Calculated properties

| formula | symmetry | functional | remark | result |
|---|---|---|---|---|
| Ti2NiRuSb2 | I-42d | r2SCAN with spin–orbit coupling | The undoped crystal's own electrons and holes change the coefficient by 10 μV/K or more up to 10¹⁹ per cm³ at 600 K and up to 10²⁰ at 900 K, and the second set's often at heavier doping and lower temperature too. Those values, of which some even have their sign reversed, hang on the gap, and on giving electrons and holes the same relaxation time. HSE06 gives these bands a gap of 0.75 eV | σ/τ at zero doping and T = 300 K 0.00020 ×10¹⁸ per Ω m s; σ/τ at zero doping and T = 600 K 0.061 ×10¹⁸ per Ω m s; σ/τ at zero doping and T = 900 K 0.57 ×10¹⁸ per Ω m s |
| AlGeO3 | P-31m | r2SCAN | without LO-TO splitting | ω_max(Γ) 821 cm-1 |